Task: estimate the r²SCAN result for an Cu atom inserted into amorphous Si4O5N2 (charge state -1, averaged over the lowest-energy site in each cell) (remark: a learned potential made the glass).
Answer: Bader charge of Cu 0.32 e and net spin moment 0 μB

Q: What does HSE06 on r2SCAN+rVV10 geometries give for an isolated slab of 6 cation layers cleaved from bulk rutile TiO2 (P42/mnm) along the (100) plane (before adsorption) (remark: not checked against measurements; the k-mesh can miss a band edge)?
A: The electron affinity (from the bulk band edge, mean of both faces) is 5.06 eV.

Task: estimate the rev-vdW-DF2//r2SCAN+rVV10 result for a neutral N atom on Si's site in Si(001)-(2×1):H (cell area 2.36 nm²) (remark: r2SCAN+rVV10 missed its lab check; includes a rearrangement of the surface).
Answer: segregation energy from the ninth atomic layer to the top atomic layer (negative if favourable) -0.79 eV, segregation energy from the ninth atomic layer to the third atomic layer (between the dimer rows) (negative if favourable) 0.28 eV, segregation energy from the ninth atomic layer to the third atomic layer (under a dimer row) (negative if favourable) -0.48 eV, segregation energy from the ninth atomic layer to the fourth atomic layer (between the dimer rows) (negative if favourable) 0.19 eV, segregation energy from the ninth atomic layer to the fourth atomic layer (under a dimer row) (negative if favourable) -0.23 eV and segregation energy from the ninth atomic layer to the sixth atomic layer (negative if favourable) 0.02 eV

Q: What does HSE06 give for the Al-O pair (Al(Ga)–O(i)) in InGaZnO4 (IGZO) (space group P2/m) (chemically ordered cations, lowest-energy relaxed structure in each charge state) (remark: not checked against measurements)?
A: The change in formation energy at a hydrostatic volume change of -1.5% (charge 0) is 109 meV, the change in formation energy at a hydrostatic volume change of +1.5% (charge 0) is -104 meV, the change in formation energy at -2% biaxial strain in the (001) plane (charge 0) is 25 meV, the change in formation energy at +2% biaxial strain in the (001) plane (charge 0) is -6 meV, the change in formation energy at -1% strain under uniaxial stress along [100] (charge 0) is 27 meV and the change in formation energy at +1% strain under uniaxial stress along [100] (charge 0) is -26 meV.

Q: What does harmonic transition-state theory on optB88-vdW//rev-vdW-DF2 give for the dissociation step *CHC → *CH + *C on the (211) facet of Ir (remark: the same calculation in rev-vdW-DF2 missed its lab check on barriers)?
A: The log10 of the forward rate constant in s⁻¹ (200 °C) is -0.4, the log10 of the forward rate constant in s⁻¹ (300 °C) is 1.9, the log10 of the forward rate constant in s⁻¹ (400 °C) is 3.6 and the log10 of the backward rate constant in s⁻¹ (300 °C, per site at unit coverages) is 3.4.

Task: estimate the rev-vdW-DF2//r2SCAN+rVV10 result for initially bare Ge(100), with buckled dimers (p(2×2)), after adsorbing 9.4 Br per nm² (1.28 nm² cell) (remark: a rebuilt layer, which a real surface needn't reach; r2SCAN+rVV10 missed its lab check on level shifts).
Answer: shift of the vacuum level from the unmodified surface (against the potential deep in the slab) 1.24 eV

Task: estimate the transition-state theory on r2SCAN+rVV10 result for the reaction Mo(PhEt)2 → C16H19Mo* + H* (by C-H scission; Mo(PhEt)2 = bis(ethylbenzene)molybdenum) at a full inhibitor layer of butylphosphonic acid (bound by BuPO3H2 → PC4H10O3* + ½ H2; 5.9 per nm²), less one molecule per cell, on bare Mo(110) (1.54 nm² cell, gas at 10 Pa) (remark: not checked against measurements; a structure isn't fully relaxed; from a constrained structure, not a true saddle; the reference layer relaxed to a lower form; with estimated vibrations).
Answer: Arrhenius activation energy of the reaction from the adsorbed state (250 °C) 4.60 eV, log10 of the prefactor of the reaction from the adsorbed state in s⁻¹ (250 °C) 12.5, log10 of the rate constant of the reaction from the adsorbed state in s⁻¹ (250 °C) -31.8 and log10 of the reaction probability per collision (250 °C) -45.9

Q: What does LDA give for wurtzite AlN with Gd on 16.7% of the cation sites ((0001) film at +2% biaxial strain, one quasi-random Al40Gd8N48 cell, single domain) (remark: not checked against measurements)?
A: The elastic constant C11 is 286 GPa, the elastic constant C12 is 120 GPa, the elastic constant C13 is 115 GPa, the elastic constant C33 is 255 GPa and the elastic constant C44 is 98 GPa.